DFT results

| compound | space group | case | experiment | method | remark | surface energy γ [J m-2] |
|---|---|---|---|---|---|---|
| CN2Ti2Zr | No. 107 | (110) facet, film thickness 4.4 Å | - | DFT-r2SCAN | - | 1.64 |
| zinc-blende GaP | - | (110) facet, film thickness 7.7 Å | surface energy 1.5 J/m² (single crystal, (110) face, indentation bend fracture) | DFT-r2SCAN | - | 0.91 |
| zinc-blende AlSb | - | (110) facet, film thickness 8.8 Å | - | DFT (LDA) | doubtful: it includes the strain energy of another functional's geometry | 0.71 |
| C5Ta4Zr | No. 12 | (100) facet, film thickness 9.1 Å | - | DFT-PBEsol | - | 3.90 |
| BeS3SeZn3 | No. 156 | (11-20) facet, film thickness 9.4 Å | - | PET-OMat-S (machine-learned potential) | - | 0.24 |
| PtNiGe2 | Pmc21 | (010) surface, 12.1 Å film | - | DFT-PBEsol | doubtful: it includes the strain energy of another functional's geometry | 1.98 |
| ThCr2Si2-type Co2LaP2 | No. 139 | (101) facet, film thickness 10.6 Å | - | DFT-PBE | doubtful: it includes the strain energy of another functional's geometry | 1.42 |
| NNbTa | No. 156 | (11-20) facet, film thickness 6.2 Å | - | DFT-PBEsol | - | 3.02 |
| CoGeNiSi | No. 26 | (010) facet, film thickness 11.7 Å | - | DFT-PBEsol | - | 2.23 |
| ordered Ga0.5Al0.5N | No. 31 | (100) facet, film thickness 7.9 Å | - | DFT-PBEsol | - | 2.15 |
| NaCl-type BaSe | - | (110) facet, film thickness 14.1 Å | - | PBE+D3 | doubtful: it includes the strain energy of another functional's geometry | 0.71 |
| InNiTh | No. 189 | (10-10) facet, film thickness 6.3 Å | - | DFT-r2SCAN | - | 1.52 |
| Bi2Ca | No. 63 | (001) facet, film thickness 4.5 Å | - | PET-OMat-S (machine-learned potential) | - | 0.41 |
| layered hexagonal AlN | - | (11-20) facet, film thickness 16.5 Å | - | DFT-PBE | doubtful: it includes the strain energy of another functional's geometry | 2.01 |
| RuSe2 | Pnnm | (100) surface, 7.4 Å film | - | DFT-PBEsol | doubtful: it includes the strain energy of another functional's geometry | 1.78 |
| AgO2Rh | No. 194 | (10-10) facet, film thickness 10.6 Å | - | DFT-PBEsol | - | 1.15 |
| bcc Ta | - | (001) facet, film thickness 10.0 Å | Ta (Im-3m): mean surface energy 2.5 J/m² (solid-vapor, at the melting point) | EAM (force field) | - | 2.03 |
| orthorhombic ClNaO4 | No. 63 | (001) facet, film thickness 7.1 Å | - | MACE-MPA-0 (machine-learned potential) | - | 0.15 |
| wurtzite CdS | - | (11-20) facet, film thickness 8.3 Å | - | DFT-PBEsol | - | 0.39 |
| T′-CuLa2O4 | No. 139 | (100) facet, film thickness 7.9 Å | - | DFT-r2SCAN | doubtful: it includes the strain energy of another functional's geometry | 1.12 |
| Ga2Y | No. 191 | (11-20) facet, film thickness 6.3 Å | - | DFT-r2SCAN | doubtful: it includes the strain energy of another functional's geometry | 1.40 |
| CuAl5 | P2/m | (001) surface, 20.0 Å film | - | PET-MAD-S 1.6 (machine-learned potential) | - | 0.98 |
| CTaV | No. 156 | (11-20) facet, film thickness 4.5 Å | - | DFT-PBE | - | 3.27 |
| InVC2 | R3m | (11-20) surface, 10.2 Å film | - | rSCAN | doubtful: it includes the strain energy of another functional's geometry | 1.67 |